compound	space group	case	method	remark	Ω$_{rel}$ for q = +1 with E$_{F}$ at the valence-band maximum [Å³]	charge-state +1 relaxation volume, Fermi level pinned to the conduction band edge [Å³]	∂E^f/∂ε$_{biax}$, (001) plane, tensile ε > 0, q = +1, E$_{F}$ = VBM [meV/%]	minimum ∂E$_{form}$/∂ε over orientations, uniaxial tension along [100] with lateral relaxation, charge state +1, Fermi level at E$_{v}$ [meV/%]	max. dE_f/dε over orientations (uniaxial stress ∥ [100], tensile ε > 0, q = +1, E$_{F}$ = E$_{VBM}$) [meV/%]
4H-SiC	P63mc	interstitial C, in its lowest form at each charge	DD-r2SCAN	not checked against measurements	11.8	12.3	-361	-219	-76